Simulation summary

Compound & Case & Theory & Remark & Result \\
\hline
amorphous InGaZnO$_{4}$ & Ga atom (bonded to 4 O; to 5 O without the defect; 2.11 Å from the defect) at an O vacancy holding one H (charge +1; as H on metal; the missing O was bonded to 1 In and 2 Ga; nearest metals Ga at 1.9 Å, Ga at 2.1 Å, In at 2.3 Å, Zn at 2.8 Å and Zn at 3.1 Å) & LAK on r²SCAN geometries & such values missed their lab check; a learned potential made the glass; includes a lasting rearrangement of the glass & quadrupole coupling C_Q of ⁷¹Ga 20.2 MHz \\
amorphous In-Ga-Zn oxide (In:Ga:Zn = 1:4:1) & Ga atom (bonded to 4 O; 2.70 Å from the defect) at an O vacancy (charge +2; the missing O was bonded to 1 In and 2 Ga; nearest metals In at 2.2 Å, Ga at 2.7 Å, Ga at 2.8 Å, In at 3.3 Å and Ga at 3.5 Å) & r²SCAN & such values missed their lab check; a learned potential made the glass & quadrupole coupling C_Q of ⁷¹Ga -22.6 MHz; field-gradient asymmetry η 0.71 \\
In-Ga-O in the amorphous phase (In:Ga at. ratio 1:2) & Ga atom (bonded to 5 O at 1.83 to 2.19 Å), non-defective cell, melt-quench realization 1 & LAK on r²SCAN geometries & such values missed their lab check; a learned potential made the glass & quadrupole coupling C_Q of ⁷¹Ga 14.2 MHz \\
In-Ga-Zn oxide (amorphous, 2:3:1 metal atomic ratio) & Ga atom (bonded to 5 O; 2.56 Å from the defect) at interstitial H (charge -1; as a hydroxyl; nearest metals Zn at 2.5 Å, Ga at 2.5 Å, Ga at 2.6 Å, Ga at 2.8 Å and Ga at 3.2 Å) & r²SCAN & such values missed their lab check; a learned potential made the glass; metals trap two of the electrons, and in HSE06 such forms are almost never as stable as charge +1 & quadrupole coupling C_Q of ⁷¹Ga -7.7 MHz; field-gradient asymmetry η 0.50 \\
amorphous Ga$_{2}$O$_{3}$ & Ga atom (bonded to 4 O; 3.52 Å from the defect) at interstitial H (charge +1; as a hydroxyl; nearest metals Ga at 2.4 Å, Ga at 2.5 Å, Ga at 2.6 Å, Ga at 2.6 Å and Ga at 2.7 Å) & LAK on r²SCAN geometries & such values missed their lab check; a learned potential made the glass & quadrupole coupling C_Q of ⁷¹Ga -14.3 MHz \\
In-Ga-Zn oxide (amorphous, 1:3:2 metal atomic ratio) & Ga atom (with a share of the trapped electrons; neighbours O at 1.90, 1.91 and 1.95 Å; nearest metal Zn at 2.36 Å; 3.81 Å from the defect) at an O vacancy holding one H (charge -1; as H on metal; the missing O was bonded to 2 In, 1 Ga and 1 Zn; nearest metals Ga at 1.8 Å, In at 1.9 Å, Zn at 2.6 Å, In at 3.0 Å and Ga at 3.6 Å) & HSE06 on r²SCAN geometries & such values missed their lab check; a learned potential made the glass; it may ionize in a larger cell; metals trap two of the electrons, and in HSE06 such forms are almost never as stable as charge +1 & quadrupole coupling C_Q of ⁷¹Ga -23.9 MHz; field-gradient asymmetry η 0.81 \\
In-Ga-Zn oxide (amorphous, 4:2:3 metal atomic ratio) & Ga atom (bonded to 5 O; 3.56 Å from the defect) at an O vacancy holding one H (charge +1; as H on metal; the missing O was bonded to 1 In, 1 Ga and 1 Zn; nearest metals Ga at 1.9 Å, Zn at 2.3 Å, In at 2.6 Å, Zn at 3.0 Å and In at 3.5 Å) & r²SCAN & such values missed their lab check; a learned potential made the glass & quadrupole coupling C_Q of ⁷¹Ga 19.0 MHz; field-gradient asymmetry η 0.28 \\